Calculations on VCr3W2 (space group Amm2) with PBEsol yield a vL (polycrystal) of 5.965 km s⁻¹, an aggregate shear-wave velocity VS of 3.097 km s⁻¹ and a Debye temperature from elastic constants of 439.1 K.
Calculations on MnRuPdAl intermetallic (space group F-43m) with PET-OMat-S (machine-learned potential) (remark: not the ground state) yield a vL (polycrystal) of 5.805 km s⁻¹, an aggregate shear-wave velocity VS of 3.149 km s⁻¹ and a Debye temperature from elastic constants of 434.2 K.
Calculations on Zn2Ga2Sn2Bi5Sb (space group C2) with PBEsol yield a vL (polycrystal) of 3.041 km s⁻¹, an aggregate shear-wave velocity VS of 1.589 km s⁻¹ and a Debye temperature from elastic constants of 165.2 K.
With PET-OMAD-S (machine-learned potential), we obtain for Zr3In intermetallic (space group Pm-3n) a vL (polycrystal) of 4.276 km s⁻¹, an aggregate shear-wave velocity VS of 2.054 km s⁻¹ and a Debye temperature from elastic constants of 246.7 K.
Calculations on ordered In0.8Al0.2Sb0.2P0.8 (space group Imm2) with PET-OMAD-S (machine-learned potential) yield a vL (polycrystal) of 4.649 km s⁻¹, an aggregate shear-wave velocity VS of 2.510 km s⁻¹ and a Debye temperature from elastic constants of 281.8 K.
With PET-OMat-S (machine-learned potential), we obtain for LiRuPdIn intermetallic (space group F-43m) a vL (polycrystal) of 4.390 km s⁻¹, an aggregate shear-wave velocity VS of 2.139 km s⁻¹ and a Debye temperature from elastic constants of 286.7 K.
With PBEsol, we obtain for Zn3CdO2SeS (space group P1) a vL (polycrystal) of 4.840 km s⁻¹, an aggregate shear-wave velocity VS of 2.230 km s⁻¹ and a Debye temperature from elastic constants of 292.6 K.
With PET-OMAD-S (machine-learned potential), we obtain for Mg6Bi2N (magnesium bismuth nitride) (space group Fm-3m) a vL (polycrystal) of 3.651 km s⁻¹, an aggregate shear-wave velocity VS of 1.679 km s⁻¹ and a Debye temperature from elastic constants of 206.8 K.